Calculated properties

When the HCOOH adsorbate on Rh(111) with an existing adlayer of 1.9 C5H4Me per nm² (in-plane cell area 1.57 nm²) is calculated with rev-vdW-DF2, the shortest adsorbate-to-substrate O–Rh bond distance is 2.21 Å, the maximum O-C bond length within the adsorbate is 1.31 Å, the d_C–H of the adsorbed species is 1.10 Å and the d_O–H of the adsorbed species is 1.05 Å.